Calculated properties

Crystal	Symmetry	Case	Method	net magnetization [μ_B/atom]
trigonal S$_5$SeV$_3$	P3m1, trigonal	-	r²SCAN+rVV10	0.32
monoclinic Cl$_4$O$_2$PuRb$_2$	C2/m, monoclinic	-	DFT-PBEsol	0.22
orthorhombic NiO$_2$Sb	C222$_1$, orthorhombic	spins ferromagnetic	DFT-r2SCAN	0.26
CrPt2Cd	P4/mmm	+2.4% uniaxial strain parallel to [110]	DFT-HSE06	0.00